Computed values

compound, symmetry, functional, magnetic moment [μB per atom]
Sr₂Cd₂As₃, "C2/m, No. 12", r2SCAN+rVV10, 0.0